Within r²SCAN, Nb40BC28 (space group C2) (no spin) is found to have a formation energy from the elements of -0.63 eV/atom.

Experiment gives AgAlTe2 (I-42d) a band gap of 2.35 eV (chalcopyrite) and a band gap of 2.27 eV. Within HSE06+D3, chalcopyrite AgAlTe2 is found to have a calculated minimum direct band gap of 2.31 eV, a calculated electronic band gap Eg with SOC included of 2.11 eV, a density of 5.54 g/cm^3 and a decomposition energy ΔEd (compound minus competing phases) of -28 meV atom⁻¹.

A (01-12)-oriented surface of chromium vanadium oxide (CrVO3) (space group R3c) was studied in r2SCAN+U+rVV10, where its surface energy per unit area equals 1.76 J/m^2.

Within r2SCAN+U, LuY15Mo16O48 (space group Cm) is found to have a magnetic moment of 0.00 Bohr magnetons per atom.